a mean-field microkinetic model on optB88-vdW//rev-vdW-DF2 (worse than guessing on published processes) gives Ni$_{2}$Si thermal ALD (Ni(CH$_{2}$CHCH$_{2}$)$_{2}$ → SiH$_{2}$Cl$_{2}$) on Ni-terminated delta-Ni$_{2}$Si(100) (b < a < c) (doses: 10 Pa for 2 s then 100 Pa for 10 s, with 5 s purges) (remark: this model missed its lab check; growth from the precursor alone may be false; the precursor already loosens a ligand as it lands; the model has no sink for the precursor's carbon, so any that stays limits growth; some by-products' volatility is assumed; unlimited, CVD-like growth from an endless supply of gas, off the film's composition, with solid C favoured) a net number of Ni atoms deposited per unit area per cycle at 400 °C of 170000 atoms/nm² and a net number of Si atoms deposited per unit area per cycle at 400 °C of 170000 atoms/nm².